Within r2SCAN, F6K3Pu in P21/c is found to have a computed bandgap energy of 1.41 eV.
Within HSE06, In2N4Sr5 in Cmce is found to have a computed bandgap energy of 0.00 eV.
Pu2BrCl4 in R-3m was studied in r2SCAN+U, where its local magnetic moment on Pu equals 5.20 Bohr magnetons and its local magnetic moment on Br equals -0.03 Bohr magnetons.
AuGe4Pt3Sr2 in P-4m2 was studied in r2SCAN, where its N(E_F) with SOC equals 0.40 per eV per atom.